Computed values

We ran r2SCAN meta-GGA on half-Heusler GdAuPb and found that its reflectance at 450 nm is 50 %, its reflectance at 550 nm is 52 %, its reflectance at 633 nm is 56 % and its reflectance at 650 nm is 56 %.
When TiTa6Mo2 (space group C2/m) is calculated with r2SCAN meta-GGA, the absolute value of eQV_zz/h at the molybdenum nucleus is 1.38 MHz and the highest ν_NQR(Mo) is 0.410 MHz.
When Ca2Ag7Al12 (space group No. 174) is calculated with r2SCAN meta-GGA, the unscreened free-carrier plasma energy ħω_p is 3.98 eV, the minimum principal-axis bare plasma energy ħω_p,min is 3.37 eV, the energy of the lowest plasmon mode is 13.25 eV, the plasmonic figure of merit −ε′/ε″ at 633 nm is 0.30, the fraction of incident sunlight absorbed by an opaque specimen is 29 % and the visible light transmission (VLT) through a 10 nm film is 15 %.
We ran r2SCAN + spin-orbit coupling on La2NH3 (space group No. 12) and found that its valence-band spin splitting Δ_v is 0.00 meV, its k-linear spin-splitting coefficient of the valence band is 0.00 eV Å, its conduction-band spin splitting Δ_c is 0.00 meV and its conduction-band spin-splitting coefficient α is 0.00 eV Å.
When Zr2NiPdAu2In2 (space group No. 115) is calculated with r2SCAN meta-GGA (remark: metallic, and in good metals electrons carry most of the heat), the bulk-to-shear modulus ratio is 5.31, the v_l is 4.04 km s⁻¹, the sound velocity v_T (shear mode) is 1.57 km s⁻¹, the Debye-averaged speed of sound is 1.78 km s⁻¹, the Debye temperature (Θ_D) is 202 K and the minimum lattice thermal conductivity κ_min is 0.58 W m⁻¹ K⁻¹.
We ran r2SCAN+U on Ag5Ni2F12 (space group No. 12) and found that its effective valence band density of states (300 K) is 1.6e+21 cm^-3, its energy separation to the next valence band of the same spin is 0.00 eV and its depth of the opposite-spin valence-band top below the VBM is 0.01 eV.
We ran r2SCAN meta-GGA on Y5Zn2Al (space group I4/mcm) and found that its elastic tensor component C11 is 90.4 GPa, its elastic tensor component C12 is 35.4 GPa, its elastic tensor component C13 is 46.0 GPa, its elastic tensor component C33 is 64.8 GPa, its elastic tensor component C44 is 26.9 GPa and its elastic tensor component C66 is 29.5 GPa.
When KScP2O7 (space group P21/c) is calculated with r2SCAN meta-GGA, the electron occupation of the 2p subshell per oxygen atom is 5.0 and the DOS-weighted average of E − E_VBM over occupied O 2p states is -2.67 eV.